* clean ruthenium (0001) surface, reaction HfCl4 → HfCl3* + Cl* at a full inhibitor layer of 1-hexene (bound by BuCHCH2 → C6H11* + ½ H2; 4.4 per nm²), lateral cell area: 1.57 nm²: r²SCAN+rVV10 (remark: the inhibitors move aside, over an unknown barrier) Hf–Cl distance between the reacting atoms in the transition state 3.55 angstrom, Hf–Ru distance between the reacting atoms in the transition state 2.88 angstrom, Cl–Ru distance between the reacting atoms in the transition state 2.32 angstrom
* 4H-SiC(0001), with one H on each top Si atom, reaction Si-H* + Ru(dmbd)(CO)3 → Si-Ru(CO)3(dmbd·H)* (Ru(dmbd)(CO)3 = tricarbonyl(2,3-dimethylbutadiene)ruthenium), 0.98 nm² cell, gas at 10 Pa: transition-state theory on ωB97M-V//r²SCAN+rVV10 (remark: r2SCAN+rVV10 missed its lab check on sticking probabilities; on the hexagonally stacked one of this polytype's two terraces; the product can fall back, so it assumes a further step that takes 1 s; with estimated vibrations) log10 of net reaction events per site per second at 150 °C, disregarding competing reactions -26.2, log10 of net reaction events per site per second at 250 °C, disregarding competing reactions -23.7, log10 of net reaction events per site per second at 350 °C, disregarding competing reactions -22.0, log10 of net reaction events per site per second at 450 °C, disregarding competing reactions -20.7
* Si-H-terminated α-cristobalite SiO₂(101) (4.9 groups/nm²), reaction Si-H* + Hf(MeCp)2Me(OMe) → Si-Hf(MeCp)2(OMe)* + CH4 (Hf(MeCp)2Me(OMe) = methoxo(methyl)bis(methylcyclopentadienyl)hafnium), lateral cell area: 1.63 nm²: optB88-vdW//r²SCAN+rVV10 (remark: not checked against measurements) ΔE, separated reactants → adsorbed products -1.25 eV, overall reaction energy, separated reactants to separated products -1.01 eV, desorption energy of the gaseous by-product 0.24 eV
* bare TiN(100), reaction GaCl3 → GaCl2* + Cl* at a full inhibitor layer of butanethiol (bound by BuSH → C4H9S* + ½ H2; 5.6 per nm²), less one molecule per cell,, 1.78 nm² cell, gas at 10 Pa: transition-state theory on optB88-vdW//r²SCAN+rVV10 (remark: not checked against measurements; from a constrained structure, not a true saddle; other bonds change too; the reference layer relaxed to a lower form; the top may be a constrained point on the way into the layer; with estimated vibrations) lg(k/s⁻¹) for the reaction starting from the adsorbed state, 250 °C 6.6
* amorphous Al₂O₃ with 7.2 OH/nm², isopropoxodimethylaluminium adsorbed on a full inhibitor layer of (dimethylamino)trimethylsilane (bound by SiMe3(NMe2) + H* → SiC3H9* + C2H7N; 2.7 per nm²), lateral cell area: 1.11 nm²: transition-state theory on ωB97M-V//r²SCAN+rVV10 (remark: not checked against measurements; one patch of a glass that a learned potential made; the slab has a lower form; with estimated vibrations) common logarithm of k_des in s⁻¹ for the molecularly adsorbed species leaving intact at 150 °C 4.9, common logarithm of k_des in s⁻¹ for the molecularly adsorbed species leaving intact at 250 °C 8.1, common logarithm of k_des in s⁻¹ for the molecularly adsorbed species leaving intact at 350 °C 10.3
* amorphous HfO2 with 6.7 OH per nm², H2O adsorbed on a full inhibitor layer of isopropanol (bound by iPrOH + OH* → C3H7O* + H2O; 5.0 per nm²), 1.19 nm² cell, gas at 10 Pa: transition-state theory on optB88-vdW//r²SCAN+rVV10 (remark: r2SCAN+rVV10 missed its lab check on layers' densities and losses; one patch of a glass that a learned potential made) lg θ_eq for molecular adsorption at 250 °C, with no reactions considered -4.9
* amorphous MoO3 with 4.1 OH per nm² (a model of molybdenum's native oxide), carrying the product of Ru(chd)(CO)3 → Ru(chd)(CO)2* + CO, reaction Ru(chd)(CO)2* + H2 → Ru(chd)(CO)(H2)* + CO, lateral cell area: 1.46 nm²: optB88-vdW//r²SCAN+rVV10 (remark: not checked against measurements; one patch of a glass that a learned potential made; the precursor's own reaction is doubtful) overall reaction energy, separated reactants to separated products 1.27 eV
* hydroxylated hexagonal La₂O₃(0001) (10.0 OH/nm²), reaction O-H* + HfCl4 → O-HfCl3* + HCl at a full inhibitor layer of aniline (bound by aniline + OH* → C6H6N* + H2O; 3.3 per nm²), less one molecule per cell,, lateral cell area 1.20 nm², under 10 Pa of gas: transition-state theory on r²SCAN+rVV10 (remark: not checked against measurements; from a constrained structure, not a true saddle; the slab has a lower form; the surface has many forms, and lower ones may exist; the true top may be higher; with estimated vibrations) log10 of net reaction events per site per second at 150 °C, disregarding competing reactions 4.2, log10 of net reaction events per site per second at 250 °C, disregarding competing reactions 4.1, log10 of net reaction events per site per second at 350 °C, disregarding competing reactions 4.1
* Ge(100)-2×1:H, with a single H on every dimer atom, reaction Ge-H* + SnCl4 → Ge-SnCl3* + HCl, lateral cell area: 1.28 nm²: rev-vdW-DF2//r²SCAN+rVV10 (remark: not checked against measurements) ΔE, separated reactants → adsorbed products -0.83 eV, desorption energy of the gaseous by-product 0.20 eV
* clean copper (111) surface, (cyclopentadienyl)trimethoxohafnium adsorbed on a full inhibitor layer of acetylacetone (enol) (bound by Hacac → C5H7O2* + ½ H2; 2.7 per nm²), less one molecule per cell,, lateral cell area: 1.48 nm²: transition-state theory on optB88-vdW//r²SCAN+rVV10 (remark: not checked against measurements; the inhibitors move aside, over an unknown barrier; with estimated vibrations) common logarithm of k_des in s⁻¹ for the molecularly adsorbed species leaving intact at 150 °C 11.6
* bare Mo(110), reaction MoOF4 → MoOF3* + F* at a full inhibitor layer of acetic acid (bound by AcOH → C2H3O* + O* + ½ H2; 3.9 per nm²), 1.54 nm² cell: rev-vdW-DF2//r²SCAN+rVV10 (remark: not checked against measurements) ΔE, separated reactants → adsorbed products -1.15 eV
* monoclinic ZrO₂(1̄11), hydroxylated (4.5 bridging OH per nm²), reaction Ru(tmm)(CO)3 → Ru(tmm)(CO)2* + CO (Ru(tmm)(CO)3 = tricarbonyl(trimethylenemethane)ruthenium) at a full inhibitor layer of ethanol (bound by EtOH + OH* → C2H5O* + H2O; 4.5 per nm²), lateral cell area 1.33 nm², under 10 Pa of gas: transition-state theory on HSE06-D3(BJ)//r²SCAN+rVV10 (remark: not checked against measurements; a higher saddle may lie on the way; from a constrained structure, not a true saddle; other bonds change too; the constraint may raise the top; with estimated vibrations) log10 of net reaction events per site per second at 150 °C, disregarding competing reactions -34.7, log10 of net reaction events per site per second at 250 °C, disregarding competing reactions -28.2, log10 of net reaction events per site per second at 350 °C, disregarding competing reactions -23.8
* clean tungsten (110) surface, reaction [C4H9S]* + SiH2(NEt2)2 → NEt2* + [C4H9S]SiH2(NEt2) (SiH2(NEt2)2 = bis(diethylamino)silane) at a full inhibitor layer of butanethiol (bound by BuSH → C4H9S* + ½ H2; 6.1 per nm²), lateral cell area 1.48 nm², under 10 Pa of gas: transition-state theory on r²SCAN+rVV10 (remark: not checked against measurements; from a constrained structure, not a true saddle; with estimated vibrations) base-10 logarithm of the Arrhenius A factor for reaction from the adsorbed precursor state in s⁻¹ at 250 °C 11.5, lg(k/s⁻¹) for the reaction starting from the adsorbed state, 250 °C -77.4
* bare cubic TaN(100), distorted, reaction HfCpCl3 → Hf(C5H5)Cl2* + Cl* (HfCpCl3 = trichloro(cyclopentadienyl)hafnium), 1.54 nm² cell: RPBE//r²SCAN+rVV10 (remark: r2SCAN+rVV10 missed its lab check on barriers; a structure isn't fully relaxed; its electronic state is in doubt; the ideal slab's distortion is peculiar to this cell) transition-state energy relative to the adsorbed state 0.88 eV, apparent barrier (transition state vs. separated reactants) -0.29 eV
* bare Cu(111) compared with bare amorphous HfO₂, initial uptake of tetrakis(tert-butoxo)hafnium with no inhibitor, gas-phase precursor at a pressure of 10 Pa: transition-state theory on optB88-vdW//r²SCAN+rVV10 (no better than guessing on published processes) (remark: r2SCAN+rVV10 missed its lab check on sticking probabilities; first steps on ideal surfaces, not a film's selectivity; one patch of a glass that a learned potential made; this approach missed its lab check on selectivity; uptake on bare HfO2 may be too high) base-10 logarithm of the ratio of the uptake rate on Cu(111) to that on bare HfO₂ at 150 °C -0.5
* bare Pt(111), reaction MoCl5 → MoCl4* + Cl* at a full inhibitor layer of butanethiol (bound by BuSH → C4H9S* + ½ H2; 5.4 per nm²), less one molecule per cell,, 1.67 nm² cell: rev-vdW-DF2//r²SCAN+rVV10 (remark: not checked against measurements; the inhibitors move aside, over an unknown barrier) ΔE, separated reactants → adsorbed products -1.37 eV
* clean iridium (111) surface, reaction MoCl5 → MoCl4* + Cl* at a full inhibitor layer of aniline (bound by aniline → aniline*; 1.3 per nm²), less one molecule per cell,, lateral cell area: 1.59 nm²: r²SCAN+rVV10 (remark: not checked against measurements) apparent barrier (transition state vs. separated reactants) -4.06 eV, transition-state energy relative to the adsorbed state 0.31 eV, TS energy on the inhibited surface relative to that on the uninhibited surface, each at its best site -0.04 eV, ΔE, separated reactants → adsorbed products -4.36 eV
* amorphous-like RuO₂ layer on Ru(0001) with 3.8 surface OH per nm² (modelling Ru's native oxide), reaction O-H* + RuCp2 → O-Ru(C5H5)* + CpH (RuCp2 = bis(cyclopentadienyl)ruthenium), lateral cell area: 1.57 nm²: rev-vdW-DF2//r²SCAN+rVV10 (remark: not checked against measurements; its electronic state is in doubt; one patch of a glass that a learned potential made) ΔE, separated reactants → adsorbed products -0.36 eV, overall reaction energy, separated reactants to separated products 0.93 eV, annealed-surface reaction energy, separated reactants to separated products 0.44 eV, desorption energy of the gaseous by-product 1.29 eV
* a-Si₃N₄ slab terminated by NH₂ (4.3 nm⁻²) and NH (4.3 nm⁻²), reaction N-H* + Al(iBu)3 → N-Al(iBu)2* + isobutane (Al(iBu)3 = triisobutylaluminium), lateral cell area 2.33 nm², under 10 Pa of gas: transition-state theory on HSE06-D3(BJ)//r²SCAN+rVV10 (remark: not checked against measurements; its edge-sharing tetrahedra may be unusually reactive; one patch of a glass that a learned potential made; the slab has a lower form) −k_B d ln k_des/d(1/T) of the gaseous product at 250 °C 0.37 eV, log10 of the desorption rate constant of the gaseous product in s⁻¹ at 250 °C 11.7
* wurtzite-structure (B4) CoO(0001) with 5.7 bridging OH per nm², standing in for the native oxide of cobalt, reaction HfCl4 → HfCl3* + Cl* at a full inhibitor layer of 3-hexyne (bound by hexyne + H* → C6H11*; 2.8 per nm²), less one molecule per cell,, lateral cell area 1.40 nm², under 10 Pa of gas: transition-state theory on optB88-vdW//r²SCAN+rVV10 (remark: not checked against measurements; the product can fall back, so it assumes a further step that takes 1 s; this method nearly closes the oxide's gap; with estimated vibrations) log10 of net reaction events per site per second at 150 °C, disregarding competing reactions -0.8, log10 of net reaction events per site per second at 250 °C, disregarding competing reactions -0.5, log10 of net reaction events per site per second at 350 °C, disregarding competing reactions -0.2
* Si(100)-(2×1), with one Cl on each dimer atom versus amorphous SiO2 with 4.1 OH per nm², initial uptake of tetrakis(ethylmethylamido)hafnium with no inhibitor, precursor at 10 Pa: transition-state theory on optB88-vdW//r²SCAN+rVV10 (no better than guessing on published processes) (remark: r2SCAN+rVV10 missed its lab check on sticking probabilities; first steps on ideal surfaces, not a film's selectivity; one patch of a glass that a learned potential made; the limits are for a further step that takes 1 s or no time; the slab has a lower form; this approach missed its lab check on selectivity; uptake on Cl-terminated Si is rough; uptake on SiO2 may be too high) lower limit on log10 of the uptake rate on Cl-terminated Si normalized to that on SiO₂ at 150 °C -37.5, lower limit on log10 of the uptake rate on Cl-terminated Si normalized to that on SiO₂ at 250 °C -34.5, lower limit on log10 of the uptake rate on Cl-terminated Si normalized to that on SiO₂ at 350 °C -32.7, upper limit of the log10 uptake rate ratio, Cl-terminated Si vs. SiO₂, at 150 °C -13.5, upper limit of the log10 uptake rate ratio, Cl-terminated Si vs. SiO₂, at 250 °C -12.6, upper limit of the log10 uptake rate ratio, Cl-terminated Si vs. SiO₂, at 350 °C -12.0
* amorphous WO₃ with 4.1 OH/nm² (model of the native oxide on W), reaction C4H10O3P* + H2O → BuPO3H2 + OH* at a full inhibitor layer of butylphosphonic acid (bound by BuPO3H2 + OH* → PC4H10O3* + H2O; 1.4 per nm²), lateral cell area: 1.46 nm²: HSE06-D3(BJ)//r²SCAN+rVV10 (remark: r2SCAN+rVV10 missed its lab check on layers' densities and losses; an approximate top, which may be no true saddle; an unconfirmed saddle; one patch of a glass that a learned potential made) transition-state energy relative to the adsorbed state 1.85 eV, apparent barrier (transition state vs. separated reactants) 1.26 eV